Simulation summary

amorphous HfO2 with 6.7 OH per nm², reaction C3H9OSi* + H2O → C3H10OSi + OH* at a full inhibitor layer of chlorotrimethylsilane (bound by SiMe3Cl + H* → SiC3H9* + HCl; 2.5 per nm²), 1.19 nm² cell | ωB97M-V//r2SCAN+rVV10 (remark: r2SCAN+rVV10 missed its lab check on layers' densities and losses; one patch of a glass that a learned potential made) | transition-state energy relative to the adsorbed state 1.17 eV | transition-state energy referenced to the reactants at infinite separation 0.15 eV | reaction energy with the products still adsorbed, referenced to the separated reactants -0.11 eV | ΔE_rxn (separated reactants → separated products) 0.55 eV | byproduct desorption energy, E_des 0.66 eV
YMgCu4 (No. 216), geometry optimized at the r²SCAN level | HSE06 | specific Sharvin conductance, (001) plane 0.535 ×10¹⁵ S/m² | specific Sharvin conductance, (110) plane 0.592 ×10¹⁵ S/m² | specific Sharvin conductance, (111) plane 0.600 ×10¹⁵ S/m²
bare amorphous InGaZnO4, N atom (in C2H8NSi; bonded to 2 C and Si, and to Zn of the surface) of reacted SiH3(NMe2) (split into C2H8NSi (on O and Zn) and H (on Ga)), coverage 0.86 per nm² | r2SCAN ΔSCF on r2SCAN+rVV10 geometries (remark: not checked against measurements; one small patch, and a learned potential made the glass; other products may be lower) | core-level N 1s binding-energy shift (relative to N bonded to 2 C and Si in gaseous SiH3(NMe2)) 1.18 eV | initial-state part of the N 1s shift (relative to N bonded to 2 C and Si in gaseous SiH3(NMe2)) 2.66 eV | final-state (screening) part of the N 1s shift (relative to N bonded to 2 C and Si in gaseous SiH3(NMe2)) -1.48 eV
hydroxylated (0001) surface of α-Al2O3 with a bridging OH density of 15.3 nm⁻², C atom (bonded to 3 H and C; one of 2 alike) of intact adsorbed ZnEt2, coverage 0.73 × 10¹⁴ cm⁻² | HSE06 ΔSCF on r2SCAN+rVV10 geometries (remark: its lab check passed, but had no case like this) | C 1s XPS binding energy referred to the vacuum level of the surface before adsorption and calibrated to a single measured peak 288.90 eV
the reaction (Cp)* → CHCHCHCHCH* on Ru(10-11) | r2SCAN+rVV10//rev-vdW-DF2 (remark: the same calculation in rev-vdW-DF2 missed its lab check) | intrinsic activation energy of the surface step, from the adsorbed reactant 0.58 eV
amorphous In-Ga-Zn-O (In:Ga:Zn = 1:3:2), O atom (of a hydroxyl; neighbours Ga at 1.91 Å (which has 4 O), Ga at 1.95 Å (4 O); H at 0.993 Å; 0.99 Å from the defect) at interstitial H (charge +1; as a hydroxyl; nearest metals Ga at 2.4 Å, Ga at 2.5 Å, Ga at 2.5 Å, Ga at 2.7 Å and In at 3.2 Å) | LAK ΔSCF on r2SCAN geometries (remark: a learned potential made the glass; without the cell's charged background, about 0.2 eV higher per unit of positive charge) | XPS chemical shift ΔE_b of the O 1s level relative to its mean in the defect-free film 1.53 eV
(110) 180° domain wall in tetragonal BaTiO3, with a and b clamped to SrTiO3 | HSE06 on r2SCAN+rVV10 geometries (remark: not checked against measurements; may not be converged with the cell's length) | domain-wall motion barrier per unit wall area 73.5 mJ/m²
an O vacancy with added 2 H near the interface of monoclinic HfO2(001) on amorphous SiO2, 1.5 Å into the monoclinic HfO2 from interface 1 | r2SCAN (remark: one site in one model; a metastable level in HSE06; the passivant doesn't stay bonded at the defect; includes a wider rearrangement of the stack; its depth differs with its charge; the same calculation in HSE06 missed its lab check) | Fermi level above the monoclinic HfO2 VBM at which charge states +4 and +3 have equal formation energy 2.29 eV
zinc-blende ZnSe (F-43m), interstitial Ta | HSE06 (remark: a lower state may be missing; this method missed its lab check on levels) | emission bandwidth at 300 K for electron capture by a center of charge +3 0.26 eV
amorphous SiO2 with one OH group per six Si atoms (Si36O75H6 model), one H2O molecule | transition-state theory on r2SCAN on r2SCAN+rVV10 geometries (remark: not checked against measurements; the glass is a bond-switching model; may hold only below about 10^1 Pa; uncertain by an order of magnitude or more; a real film may be far more permeable; in some cells a lower path may be missing) | log10 of the permeability coefficient in mol/(m·s·Pa) at infinite dilution and 25 °C, median over 5 simulation cells -22.1
methyl-functionalized amorphous SiO2 (model of SiOCH) with 2.8 Si-CH3/nm² and 1.4 OH/nm², dicarbonyl(cyclopentadienyl)cobalt adsorbed on a full inhibitor layer of bis(dimethylamino)dimethylsilane (bound by SiMe2(NMe2)2 + H* → SiC4H12N* + C2H7N; 0.7 per nm²), supercell area of 1.45 nm² | transition-state theory on r2SCAN+rVV10 (remark: not checked against measurements; one patch of a glass that a learned potential made; the slab may have a lower form; with estimated vibrations) | Arrhenius activation energy of molecular desorption at 250 °C 0.45 eV | log10 of the pre-exponential factor for molecular desorption in s⁻¹ at 250 °C 17.2 | base-10 logarithm of the rate constant for desorption of the intact molecule in s⁻¹ at 150 °C 11.8 | base-10 logarithm of the rate constant for desorption of the intact molecule in s⁻¹ at 250 °C 12.8
the aqueous equilibrium [AlF2(H2O)4]⁺ ⇌ [AlF2(OH)(H2O)3] + H⁺ | PBE0-D3(BJ)/SMD//B3LYP-D4 with 12 explicit outer waters (remark: the same calculation in ωB97M-V/SMD missed its lab check; the method's mean absolute error on like measurements is 2.2 log units) | acid dissociation constant (pKa) at 25 °C 5.5
Os2Al3 (No. 139), Al self-interstitial, aluminum split-interstitial pair centered on an aluminum lattice site, approx. ⟨010⟩-oriented | RPBE + dilute-defect thermodynamics (remark: not checked against measurements; uses lower magnetic states in which it wasn't relaxed) | apparent defect formation energy at 300 °C, stoichiometric composition 4.80 eV | E_f^eff (300 °C, 0.2 at.% excess Al) 4.29 eV | E_f^eff (300 °C, 0.2 at.% excess Os) 5.32 eV
one B atom on free-standing monolayer h-BN with a divacancy | rev-vdW-DF2 on r2SCAN+rVV10 geometries (remark: barely checked against measurements) | binding energy E_b at the lowest-energy site (with respect to the isolated atom, positive for binding) 9.81 eV | energy relative to an adatom on the pristine sheet (at its deepest site) -9.15 eV
reaction TiBr* + H* → Ti* + HBr* on Si-terminated C54-TiSi2(111) | rev-vdW-DF2 (remark: this method puts whole depositions too far uphill) | energy change of the surface reaction, each species adsorbed on its own 2.22 eV
YHg (No. 221), geometry optimized at the r²SCAN level | HSE06 + Boltzmann transport with a constant relaxation time (remark: the same calculation in r2SCAN missed its lab check on Hall coefficients for a constant mean free path; the mean Hall coefficient's sign depends on the scattering that is assumed) | 295 K ordinary Hall coeff. (low field, − for electrons, + for holes) -0.112 ×10⁻¹⁰ m³/C
TiN(001)/monoclinic HfO2(010)/TiN(001) capacitor, added N atom (bonded to 1 Ti at 1.90 Å and 2 Hf at 1.95 to 2.14 Å; 2.1 Å into the monoclinic HfO2(010) from the electrode's outer plane) at N on O's site (2.1 Å into the monoclinic HfO2(010) from the electrode's outer plane) in a stack | r2SCAN ΔSCF (remark: atoms' shifts narrowly missed their lab check; one small model of the interface; the stack has a lower, rebuilt form; includes a wider rearrangement of the stack; atoms move off their sites) | N 1s core-level binding energy referenced to E_F and calibrated against one experimental peak 395.82 eV | N 1s BE shift vs. the mean BE inside the defect-free electrode -1.22 eV
antipolar orthorhombic Hf0.5Zr0.5O2 (space group Pbca) in which gadolinium and scandium substitute for 3.12% and 3.12% of the cations, respectively, and 1.56% of the oxygen sites are left empty to compensate, unstressed, disorder represented by a single Hf15Zr15GdScO63 quasirandom cell | r2SCAN+rVV10 | effective number of nearest neighbors of Sc 6.7 | d_mean(Sc), bond length 2.169 Å | effective number of nearest neighbors of O 3.4 | d_mean(O), bond length 2.140 Å
beta-Si3N4, pair made of a Ti dopant on a Si site and a C dopant on a Si site, charge 0, Cs symmetry, local vibrational mode: the 2nd highest of 2, mostly of atoms other than the defect's C, in a phonon gap | PBEsol at r2SCAN's lattice (remark: its lab check passed, but had no case like this; may lie within the host's longitudinal optical band) | ω_harm 772 cm^-1
gas-phase reaction YCl2(SH) → YCl2 + SH | CCSD(T)//PBE0-D3(BJ) (remark: not checked against measurements) | bond-breaking enthalpy at 298 K 390.5 kJ mol⁻¹
acac_ad + HCOOH_ad → Hacac_ad + HCOO_ad on the (111) surface of Rh, Hacac: acetylacetone (enol), acac: acetylacetonate | rev-vdW-DF2 | transition-state O–H bond length for the bond being broken 1.19 Å | O···H distance in the TS geometry (bond making) 1.26 Å | absolute value of the transition-state imaginary frequency, frozen slab 561 cm^-1 | net Bader charge of the adsorbate at the transition state -0.88 e | change in forward activation energy on including zero-point energy -0.07 eV
5-layer stack of WSe2 in AbA CaC BcB CaC AbA stacking, site order: bottom to top, uppercase = anion | rev-vdW-DF2 with spin-orbit coupling (remark: not checked against measurements) | valence band edge E_v(K) relative to the vacuum above the top surface -5.085 eV | VBM weight on layer 1 from the bottom 50 % | VBM weight on layer 2 from the bottom 0.00 % | VBM weight on layer 3 from the bottom 0.00 % | VBM weight on layer 4 from the bottom 0.00 % | VBM weight on layer 5 from the bottom 50 %
gas-phase dissociative ionization e⁻ + GeH2Me2 → GeHMe2⁺ + H + 2 e⁻ | B2GP-PLYP-D3(BJ)//ωB97X-D3(BJ) (remark: not checked against measurements) | reaction threshold energy from thermochemistry at 0 K 10.25 eV
clean Si(001)-2×1, calculated in a cell of four dimers, reaction Si2H6(g) → SiH3* + SiH3* (dissociative adsorption; the two halves go to facing atoms of two dimer rows) at whichever two nearby dimer atoms give the lowest path (bare Si and bare Si), 1.18 nm² cell | RPBE//r2SCAN+rVV10 (remark: not checked against measurements; a state with two lone dangling bonds may have a lower, spin-polarized form; its electronic state is in doubt) | reaction energy from separated reactants to product -1.25 eV